Computed values

rhombohedral CaFeSnP3O12 (space group R3c) by r²SCAN+U => elastic constant C11 218 GPa, elastic constant C12 98.2 GPa, elastic constant C13 92.2 GPa, elastic constant C33 197 GPa, elastic constant C44 58.5 GPa, elastic constant C14 -2.7 GPa
β-barium tetraborate by DFT (r2SCAN) => elastic constant C11 348 GPa, elastic constant C12 111 GPa, elastic constant C13 83.8 GPa, elastic constant C22 300 GPa, elastic constant C23 89.1 GPa, elastic constant C33 352 GPa
Mg3Zn2 (space group P42/mnm) by DFT (r2SCAN) => cell volume per atom 18.7 Å3/atom
monoclinic V3SrNa2O9 (space group P21/c) by r²SCAN+U => average Na Bader charge 0.90 e, average Sr Bader charge 1.65 e, average V Bader charge 2.23 e, average O Bader charge -1.13 e
Ba2Ag4GeBi3 (space group P-4m2) by r²SCAN+rVV10 => CIELAB lightness L* 70, a* -2, b* -3, colour coordinate C* (CIELAB) 4
monoclinic SnGaBr5 (space group Cc) by r²SCAN+rVV10 => formation energy from the elements -0.83 eV/atom
orthorhombic Al2GaCu2 (space group Pmmn) by DFT (r2SCAN) => average Cu Bader charge -1.54 e, average Ga Bader charge -0.05 e, average Al Bader charge 1.56 e
hexagonal In3PtRhY3Ge (space group P-6) by DFT (r2SCAN) => formation energy from the elements -0.97 eV/atom
hexagonal In3Pt2RhLa3 (space group P-62m) by DFT (r2SCAN) => principal EFG component V_zz at the La site 3.63 ×10²¹ V/m², η of the EFG at La 0.82, absolute value of eQV_zz/h at the lanthanum nucleus 18.1 MHz, La NQR frequency ν_NQR (highest line) 3.60 MHz, principal EFG component V_zz at the Rh site 3.99 ×10²¹ V/m², η of the EFG at Rh 0.00
monoclinic InSc6S3 (space group P21/m) by DFT (r2SCAN) => elastic constant C11 122 GPa, elastic constant C12 39.1 GPa, elastic constant C13 74.4 GPa, elastic constant C22 138 GPa, elastic constant C23 49.0 GPa, elastic constant C33 103 GPa
orthorhombic Mn2ScB6 (space group Immm) by DFT (r2SCAN) => cell volume per atom 8.7 Å3/atom
trigonal SrGeRuO6 (space group P-31c) by DFT (r2SCAN) => linear pressure coefficient of E_g -6.0 meV/GPa, theoretical derivative of the band gap with respect to ln V 0.58 eV, theoretical a_V (lowest direct gap) 0.56 eV, d ln μ/d ln V of the magnetic moment μ 0.09, bulk modulus of elasticity 95.9 GPa
rhombohedral Zr3Tl3LiS8 (space group R-3m) by hybrid DFT (HSE06) => theoretical E_gap 1.40 eV
tetragonal Al12Zn3Cu (space group P4/mmm) by DFT (r2SCAN) => reflectance (λ = 450 nm) 86 %, reflectance (λ = 550 nm) 84 %, reflectance (λ = 633 nm) 79 %, reflectance (λ = 650 nm) 77 %
tetragonal Sn4Ag3CaBa2 (space group P-4m2) by DFT (r2SCAN) => unscreened free-carrier plasma energy ħω_p 3.42 eV, lowest bare plasma energy over all polarisations 1.98 eV, lowest-energy plasmon 10.96 eV, plasmonic FOM (−Re ε/Im ε) at 633 nm 0.04, solar absorptivity of the opaque material 44 %, daylight transmission at 10 nm thickness 36 %
monoclinic Cu2Pd3Zr2 (space group C2/m) by DFT (r2SCAN) => n(Zr 4d) per atom summed over filled states 3.0, occupied Zr 4d band center relative to the Fermi level -2.89 eV, n(Pd 4d) per atom summed over filled states 9.3, occupied Pd 4d band center relative to the Fermi level -3.66 eV, n(Cu 3d) per atom summed over filled states 9.7, occupied Cu 3d band center relative to the Fermi level -3.25 eV